Calculated properties

An O atom (bonded to 2 In and 2 Zn; 3.37 Å from the defect) at an O vacancy holding two H (charge +2; as one H on metal and a hydroxyl; the missing O was bonded to 1 In, 1 Ga and 1 Zn; nearest metals Ga at 1.6 Å, Zn at 2.0 Å, Zn at 3.0 Å, In at 3.0 Å and In at 3.6 Å) in low-density amorphous InGaZnO₄ (5.24 g/cm³) was studied in r2SCAN (remark: not checked against measurements; a learned potential made the glass; without the cell's charged background, about 0.2 eV higher per unit of positive charge; with the core hole its sign may differ), where its O 1s BE shift (initial state only) vs. mean O BE of the defect-free film equals -0.28 eV and its initial-state O 1s core-level binding energy shift relative to the same atom in the defect-free structure equals 0.04 eV. gaseous C2F3I⁺ (doublet, cation of: trifluoroiodoethylene) was studied in ωB97X-D3(BJ), where its lowest Hirshfeld spin population on a single C atom equals 0.22, its most positive spin population of an individual carbon atom from Hirshfeld analysis equals 0.27 and its Hirshfeld spin on I equals 0.30. Within r2SCAN+rVV10, the reaction Si-H* + HfI4 → Si-I* + HfHI3 on H-capped silicon (100)-(2×1) surface, one H on each atom of the dimers (1.18 nm² periodic slab model) is found to have a d_TS(Si–I) of the bond formed in the reaction of 2.67 Å, a d_TS(Hf–H) of the bond formed in the reaction of 1.89 Å, a Si–H separation at the saddle point for the bond that breaks of 2.00 Å, a Hf–I separation at the saddle point for the bond that breaks of 2.93 Å, a lower bound on ν_imag of the transition state of 50 cm-1 and a ΔE_ZPE of the transition state with respect to the isolated reactants of -0.03 eV. an unsupported ZnO(110) film (NaCl structure, Fm-3m, 10 cation layers) (before adsorption) was studied in r2SCAN+rVV10 (remark: not checked against measurements), where its avg. cation Bader charge, cation layer no. 1 from surface, avg. of both faces equals 1.23 e, its avg. cation Bader charge, cation layer no. 2 from surface, avg. of both faces equals 1.30 e, its avg. cation Bader charge, cation layer no. 3 from surface, avg. of both faces equals 1.32 e, its avg. cation Bader charge, cation layer no. 4 from surface, avg. of both faces equals 1.32 e and its avg. cation Bader charge, cation layer no. 5 from surface, avg. of both faces equals 1.32 e. (0001)-oriented wurtzite GaN between shorted (110)-oriented chromium electrodes (8 cation planes thick, bcc Cr strained to fit the film, single domain, planes counted from the interface that the polarization points away from) was studied in r2SCAN+rVV10 (remark: not checked against measurements; an interface reacted), where its layer-projected DOS at the Fermi energy, cation layer 1 equals 0.055 per eV per cation, its layer-projected DOS at the Fermi energy, cation layer 2 equals 0.0041 per eV per cation, its layer-projected DOS at the Fermi energy, cation layer 3 equals 0.00073 per eV per cation, its layer-projected DOS at the Fermi energy, cation layer 4 equals 0.00018 per eV per cation, its layer-projected DOS at the Fermi energy, cation layer 5 equals 0.00032 per eV per cation and its layer-projected DOS at the Fermi energy, cation layer 6 equals 0.0022 per eV per cation. atomic Cl adsorbed on bare Pd(111) (coverage 0.95 per nm²) was studied in r2SCAN+rVV10, where its adsorbate charge state from Bader charge analysis (net charge, electron gain negative) equals -0.40 e, its ΔΦ equals 0.06 eV and its unsigned net spin moment of the adsorbate by Hirshfeld population analysis equals 0.00 μ_B. wz-Zn₀.₆₇Mg₀.₃₃O with Hf and compensating vacancies on 2.08% and 2.08% of the cation lattice sites, respectively (fully relaxed, single Zn₃₀Mg₁₆HfO₄₈ SQS) was studied in r2SCAN+rVV10 (remark: not checked against measurements), where its a-axis lattice constant equals 3.267 Å and its unit-cell edge c equals 5.075 Å. polar orthorhombic (Pca21) HfO2 with Mg on 3.12% of the cation sites and compensating vacancies on 1.56% of the O sites (clamped to the polar phase's (111) plane at +1% biaxial strain, in its own lowest orientation, one quasi-random Hf31MgO63 cell) was studied in LDA (remark: not checked against measurements), where its relative energy (polar Pca2_1 film = 0) equals 0.0 meV per formula unit. the reaction (MeCp)* + O* → cyclo[C(CH2)CHCHCHCH]* + OH* on Ir(111) was studied in harmonic transition-state theory on RPBE//rev-vdW-DF2 (remark: the barrier may be too low, as DFT didn't follow the whole path), where its 200 °C forward rate constant per site at unit coverages, log10(k/s⁻¹) equals 2.2, its 300 °C forward rate constant per site at unit coverages, log10(k/s⁻¹) equals 4.0, its 400 °C forward rate constant per site at unit coverages, log10(k/s⁻¹) equals 5.4 and its log10 of the reverse rate constant in s⁻¹ at 300 °C, per site at unit coverages equals 2.9. Interstitial Fe in wurtzite CdS [P63mc] was studied in DD-RSH-CAM (remark: a lower state may be missing; less sure for a partly filled d or f shell; a charge may not be stable; the guest may have taken a host atom's site; this method missed its lab check), where its triple donor level (3+/2+) above E_v equals 0.20 eV and its triple donor level (3+/2+) below E_c equals 2.61 eV. The (5 5 2̄)-oriented surface of cubic Ta [Im3̄m] (unreconstructed (110) vicinal) was studied in r2SCAN+rVV10 on rescaled PBEsol geometries (remark: not checked against measurements; run without spin, though a magnetic state lies lower), where its surface energy σ equals 3.09 J/m². Within HSE06-D3(BJ)//r2SCAN+rVV10, a neutral Sn atom on C's site in H-covered diamond(111) (computational cell spanning 0.88 nm^2) (remark: includes a rearrangement of the surface; its k-points omit Γ, so the gap may be too wide) is found to have a calculated gap of the thin slab with its surface states (with Sn in the eighth atomic layer) of 2.89 eV, a highest occupied level of the slab (with Sn in the eighth atomic layer, relative to vacuum) of -3.59 eV and a lowest unoccupied level of the slab (with Sn in the eighth atomic layer, relative to vacuum) of -0.69 eV. the C2/m CuAl(010) / 7.4 F atoms per nm² / C2/m CuAl(010) junction (listed from the bottom up, close-packed rows parallel) was studied in RPBE (remark: the same calculation in r2SCAN missed its lab check; an idealized interface; a lower structure may exist), where its work of separation at the weakest cut equals 0.76 J/m². Within a collision-limit estimate on PBE0-D3(BJ), the gas-phase reaction TeH(NEt2) → TeH + NEt2 (remark: not checked against measurements; spin-orbit coupling is treated only roughly) is found to have a log10 of the upper limit to the high-pressure-limit rate constant (s⁻¹) at 200 °C of 0.7, a log10 of the upper limit to the high-pressure-limit rate constant (s⁻¹) at 300 °C of 3.7 and a log10 of the upper limit to the high-pressure-limit rate constant (s⁻¹) at 400 °C of 5.7. Ag in place of one W atom in the top plane of the W(110) surface was studied in rev-vdW-DF2, where its Ag height above the topmost atoms of the clean surface equals 0.48 Å, its deviation of the silver atom from the regular lattice position equals 0.48 Å, its shortest Ag–W distance equals 2.86 Å, its Ag Bader charge equals -0.41 e and its max. host atom displacement equals 0.08 Å. gaseous BCl (name: boron monochloride) was studied in CCSD(T)//ωB97X-D3(BJ), where its IP_vert equals 10.20 eV and its adiabatic ionisation potential (AIP) equals 9.99 eV. The Nᵢ defect in alpha-quartz SiO₂ [P3₂21] (charge -1, atom: N with 1 O at 1.46 Å and 2 Si at 1.70 Å, part of the defect) was studied in PBEsol ΔSCF on r2SCAN geometries (remark: such values missed their lab check), where its N 1s XPS chemical shift vs. N on the O site (q = -1) equals 3.40 eV. Within r2SCAN+rVV10, a neutral O atom on N's site in clean GaN (112̄0) (1.14 nm² simulation cell) (remark: the dopant has lost some of that site's bonds) is found to have an average oxygen–host bond length (oxygen in the second atomic layer) of 1.94 Å. a single gas-phase pair of neutral Ar and Pd atoms (lowest-energy spin-unrestricted solution found) was studied in scalar-relativistic r2SCAN, where its N_α − N_β at R = 2 Å equals 0.00, its N_α − N_β at R = 2.2 Å equals 0.00 and its N_α − N_β at R = 2.4 Å equals 0.00. The reaction Al-N + NH3 → Al-NH2 + H-N of one molecule with one Al-N bond in AlN (amorphous) (at one 1.86 Å bond picked for a low transition state, with the attacked Al bonded to 4 N, and the leaving N to 4 Al at angles of 86°, 107° and 162° to the bond, at the transition state) was studied in r2SCAN+rVV10 (remark: a learned potential made the glass; other bonds change too; the attacked bond doesn't fully break), where its ν_imag (rest of the glass frozen) equals 609 cm-1, its r(Al_attacked–N_leaving) equals 1.95 Å, its interatomic distance from the attacked Al center to the N of the reacting molecule equals 2.50 Å, its interatomic distance between the reacting molecule's N and the migrating H equals 1.30 Å and its distance d(N–H) between the leaving and transferred atoms equals 1.24 Å. Within r2SCAN-D4/SMD//B3LYP-D4, the aqueous Si(OSiH₃)F₂-OSiH₃ + H₃PO₄ reaction (Si–O cleavage, SiO₂ cluster model) (3 extra explicit H2O, [etchant] = 1 M, associative pathway) (remark: this method missed its lab check; in ωB97M-V/SMD it lies below a neighboring minimum, so is no barrier from that side) is found to have a ΔG of TS1 for Si-O bond formation at 25 °C with respect to the separate reactants of 26.5 kJ mol⁻¹ and a free energy of the second transition state (2 hydrogen transfers) with respect to the isolated reactants at 25 °C of 42.5 kJ mol⁻¹. yttrium interstitial in hydrogenated SiCN glass, 39 at.% hydrogen (in charge state +1, E_F = (E_VBM + E_CBM)/2, averaged over the most favourable site per cell) was studied in r2SCAN (remark: not checked against measurements; the glass is a bond-switching model), where its solution energy with respect to elemental bulk Y equals -0.92 eV and its solution energy with a gas-phase Y atom as reference equals -5.03 eV. Within HSE06 on r2SCAN+rVV10 geometries, Y-substituted polar orthorhombic HfO₂ with Y on 6.25% of cation sites and 1.56% of the O sites vacant to compensate it ((001) film, 0% biaxial strain, one Hf₃₀Y₂O₆₃ SQS) (remark: not checked against measurements) is found to have a calculated band-gap energy (counting any defect levels) of 4.94 eV. Lu-substituted wurtzite GaN (33.3% cation-site substitution) (fully relaxed, single Ga₃₂Lu₁₆N₄₈ SQS) was studied in PBEsol (remark: not checked against measurements), where its electromechanical coupling coefficient k_t² equals 10.3 %.